DFT results

At the r2SCAN with HSE06 band edges level, a Ru interstitial defect in 4H-carborundum (remark: a lower state may be missing) shows a max. stable charge state q of 2 e and a lowest thermodynamically stable charge state of -2 e.
At the scalar-relativistic MP2 level, an isolated neutral Zr–I atom pair (lowest-energy state found, with respect to the isolated atoms) (remark: not checked against measurements; less sure, as one determinant describes the pair poorly) shows an interaction energy ΔE_int at 1.3 Å of 84.36 eV, an interaction energy ΔE_int at 2 Å of 2.173 eV, an interaction energy ΔE_int at 2.2 Å of -1.439 eV and an interaction energy ΔE_int at 2.4 Å of -3.040 eV.